Computed values

Crystal  Space group  Functional  Remark  Result
tetragonal ZrTa2Ga4  I4/mmm, #139  DFT (r2SCAN)  -  stiffness coefficient c11 252 GPa; stiffness coefficient c12 123 GPa; stiffness coefficient c13 82.2 GPa; stiffness coefficient c33 290 GPa; stiffness coefficient c44 77.1 GPa; stiffness coefficient c66 146 GPa
V4GeSiC2  P-6m2  DFT (r2SCAN)  -  stiffness coefficient c11 315 GPa; stiffness coefficient c12 135 GPa; stiffness coefficient c13 161 GPa; stiffness coefficient c33 335 GPa; stiffness coefficient c44 186 GPa
monoclinic MnSnS4  P2/m, #10  r2SCAN+rVV10  -  stiffness coefficient c11 148 GPa; stiffness coefficient c12 32.8 GPa; stiffness coefficient c13 13.7 GPa; stiffness coefficient c22 143 GPa; stiffness coefficient c23 13.3 GPa; stiffness coefficient c33 29.4 GPa
tetragonal Y5Ag2Te  I4/mcm, #140  DFT (r2SCAN)  -  stiffness coefficient c11 84.4 GPa; stiffness coefficient c12 42.9 GPa; stiffness coefficient c13 47.2 GPa; stiffness coefficient c33 86.2 GPa; stiffness coefficient c44 38.1 GPa; stiffness coefficient c66 20.7 GPa
trigonal Mn2TiO6  P-31m, #162  r2SCAN+U  -  stiffness coefficient c11 435 GPa; stiffness coefficient c12 157 GPa; stiffness coefficient c13 170 GPa; stiffness coefficient c33 335 GPa; stiffness coefficient c44 164 GPa; stiffness coefficient c15 3.2 GPa
hexagonal Li3As  P6_3/mmc, #194  DFT (r2SCAN)  -  stiffness coefficient c11 93.5 GPa; stiffness coefficient c12 19.1 GPa; stiffness coefficient c13 2.6 GPa; stiffness coefficient c33 96.5 GPa; stiffness coefficient c44 22.9 GPa
tetragonal Sc5In2Sb  I4/mcm, #140  DFT (r2SCAN)  -  stiffness coefficient c11 134 GPa; stiffness coefficient c12 30.6 GPa; stiffness coefficient c13 61.0 GPa; stiffness coefficient c33 71.3 GPa; stiffness coefficient c44 57.0 GPa; stiffness coefficient c66 47.2 GPa
LaHfN2  R-3m  DFT (r2SCAN)  -  stiffness coefficient c11 344 GPa; stiffness coefficient c12 86.9 GPa; stiffness coefficient c13 132 GPa; stiffness coefficient c33 369 GPa; stiffness coefficient c44 133 GPa; stiffness coefficient c14 10.2 GPa
monoclinic TiIrIn  C2/m, #12  DFT (r2SCAN)  elastically unstable  stiffness coefficient c44 -13.7 GPa; stiffness coefficient c55 28.5 GPa; stiffness coefficient c66 41.9 GPa; stiffness coefficient c15 -3.0 GPa; stiffness coefficient c25 -3.0 GPa; stiffness coefficient c35 -18.8 GPa
orthorhombic CsReBrCl3  Ama2, #40  r2SCAN+rVV10  -  stiffness coefficient c11 26.8 GPa; stiffness coefficient c12 15.6 GPa; stiffness coefficient c13 12.2 GPa; stiffness coefficient c22 29.0 GPa; stiffness coefficient c23 11.1 GPa; stiffness coefficient c33 30.5 GPa
rhombohedral AlSbO3  R-3, #148  r2SCAN+rVV10  -  stiffness coefficient c11 233 GPa; stiffness coefficient c12 61.9 GPa; stiffness coefficient c13 11.8 GPa; stiffness coefficient c33 25.6 GPa; stiffness coefficient c44 13.6 GPa; stiffness coefficient c14 2.9 GPa
cubic YMg16Al12  I-43m, #217  DFT (r2SCAN)  -  stiffness coefficient c11 102 GPa; stiffness coefficient c12 33.2 GPa; stiffness coefficient c44 19.4 GPa
monoclinic MnCoSi2  P2_1, #4  DFT (r2SCAN)  -  stiffness coefficient c44 102 GPa; stiffness coefficient c55 127 GPa; stiffness coefficient c66 109 GPa; stiffness coefficient c15 -3.5 GPa; stiffness coefficient c25 -0.1 GPa; stiffness coefficient c35 0.3 GPa
monoclinic La3Si2O8Cl  C2/c, #15  DFT (r2SCAN)  -  stiffness coefficient c46 -0.2 GPa
tetragonal TiNi8  I4/mmm, #139  DFT (r2SCAN)  -  stiffness coefficient c11 372 GPa; stiffness coefficient c12 94.3 GPa; stiffness coefficient c13 174 GPa; stiffness coefficient c33 298 GPa; stiffness coefficient c44 141 GPa; stiffness coefficient c66 62.2 GPa
LiPdGaO4  Imma  DFT (r2SCAN)  -  stiffness coefficient c11 231 GPa; stiffness coefficient c12 64.4 GPa; stiffness coefficient c13 91.4 GPa; stiffness coefficient c22 249 GPa; stiffness coefficient c23 101 GPa; stiffness coefficient c33 205 GPa
Ni(NO3)2·4H2O  P-1  r2SCAN+U+rVV10  -  stiffness coefficient c45 1.7 GPa; stiffness coefficient c46 -3.4 GPa; stiffness coefficient c56 0.5 GPa
Ba2Si3O8  P21/c  DFT (r2SCAN)  -  stiffness coefficient c46 -1.0 GPa
monoclinic Ba3FeSb2O6  C2/m, #12  r2SCAN+U  -  stiffness coefficient c44 39.3 GPa; stiffness coefficient c55 37.7 GPa; stiffness coefficient c66 46.5 GPa; stiffness coefficient c15 -2.7 GPa; stiffness coefficient c25 12.1 GPa; stiffness coefficient c35 -0.6 GPa
tetragonal HgO  -  DFT (r2SCAN)  -  stiffness coefficient c11 178 GPa; stiffness coefficient c12 125 GPa; stiffness coefficient c13 122 GPa; stiffness coefficient c33 126 GPa; stiffness coefficient c44 24.9 GPa; stiffness coefficient c66 2.0 GPa
BaAu2SiSe4  I222  r2SCAN+rVV10  -  stiffness coefficient c44 5.0 GPa; stiffness coefficient c55 12.5 GPa; stiffness coefficient c66 18.9 GPa
monoclinic Li2MnSnS4  Pc, #7  DFT (r2SCAN)  -  stiffness coefficient c44 17.0 GPa; stiffness coefficient c55 15.9 GPa; stiffness coefficient c66 14.2 GPa; stiffness coefficient c15 0.2 GPa; stiffness coefficient c25 0.1 GPa; stiffness coefficient c35 0.3 GPa
Zr4AgAuN2  Amm2  DFT (r2SCAN)  -  stiffness coefficient c11 313 GPa; stiffness coefficient c12 105 GPa; stiffness coefficient c13 120 GPa; stiffness coefficient c22 295 GPa; stiffness coefficient c23 81.0 GPa; stiffness coefficient c33 268 GPa
tetragonal Ta8Pt  I4/mmm, #139  DFT (r2SCAN)  -  stiffness coefficient c11 328 GPa; stiffness coefficient c12 163 GPa; stiffness coefficient c13 171 GPa; stiffness coefficient c33 305 GPa; stiffness coefficient c44 83.2 GPa; stiffness coefficient c66 94.4 GPa